DFT results

Compound; Space group; Case; Functional; Result
tetragonal Zn₂CsF₅; I4₁md; -; DFT (PBE); mean atomic volume 18.3 Å^3/atom
tetragonal BaLi₂Cl₄; I4̄2m; compare: mixture; DFT (PBEsol); "volume V from the PBE functional revised for solids (PBEsol) 24.19 Å^3/atom; E_form at the PBEsol level -2.068 eV/atom"
trigonal Cu₂Lu₃Li₇As₆; P31m; -; HSE06 hybrid DFT; calculated direct band gap 1.68 eV
NaBa2BrF4; P4/mmm; -; DFT (PBE); calculated direct band gap 4.71 eV